Simulation summary

Within harmonic transition-state theory on r2SCAN+rVV10//rev-vdW-DF2, I transfer from adsorbed SiFI3 to the Si/Ti-terminated C54-TiSi2(131) surface (unit cell with a < b < c) to give SiFI2* and I* (remark: the same calculation in rev-vdW-DF2 missed its lab check on barriers; an adsorbate has partly split; close to its periodic image, so may depend on the cell's size; it probably has a faster way to split; no saddle, as the path falls straight to the products) is found to have a log₁₀ of the forward rate constant kf (s⁻¹) at 200 °C of 13.0, a log₁₀ of the forward rate constant kf (s⁻¹) at 300 °C of 13.1 and a log₁₀ of the forward rate constant kf (s⁻¹) at 400 °C of 13.1.
An In atom (with a share of the trapped electrons; neighbours O at 2.20, 2.22, 2.27, 2.30 and 2.44 Å; nearest metal Ga at 2.93 Å; 2.07 Å from the defect) at an O vacancy (charge 0; the missing O was bonded to 1 In and 2 Ga; nearest metals Ga at 1.5 Å, In at 2.1 Å, Ga at 2.1 Å, In at 3.0 Å and In at 3.5 Å) in amorphous In-Ga oxide (In:Ga = 2:1) was studied in HSE06 ΔSCF on r2SCAN geometries (remark: not checked against measurements; a learned potential made the glass), where its EB(In 3d) − ⟨EB(In 3d, defect-free film)⟩ equals 0.03 eV.